1. NbTa3N4O4 (space group C2): r²SCAN electron effective mass m* 0.41 m_0
2. InBaLiCl6 (space group P312): r²SCAN electron effective mass m* 0.74 m_0
3. CsRbAg6Se4 (space group Cm): r²SCAN electron effective mass m* 0.16 m_0
4. Li2TeCl6 (space group P-31m): r2SCAN+D3(BJ) electron effective mass m* 1.10 m_0
5. YLiPo2 (space group R-3m): r2SCAN+SOC electron effective mass m* 0.40 m_0
6. RbCdInIBr5 (space group P1): HSE06 electron effective mass m* 0.55 m_0
7. Pb6TeSe3Br4 (space group P1): LDA electron effective mass m* 0.26 m_0
8. Cu2TeBr6 (space group R-3), nanosheet, 2-layer-thick film: HISS electron effective mass m* 0.55 m_0
9. ordered Al1.5Ga0.5Te5 (space group P1): r2SCAN+D3(BJ) electron effective mass m* 0.46 m_0
10. SrRbSb (space group P4/nmm): HSE06 electron effective mass m* 0.23 m_0
11. HgP2 (space group Pna2_1): r²SCAN (remark: doubtful) electron effective mass m* 0.24 m_0
12. AlGaS2Se (space group Cmc2_1): HSE06+D3 electron effective mass m* 0.32 m_0